- tetragonal ditantalum silicide (Ta₂Si) (I4/mcm), Si_Ta–V_Ta defect complex: RPBE + transition-state theory with r²SCAN vibrations (remark: the same calculation in r2SCAN missed its lab check on diffusion in compounds; a lower path may exist) log10 of the defect's own diffusion coefficient in cm²/s at 300 °C (along c) -29.1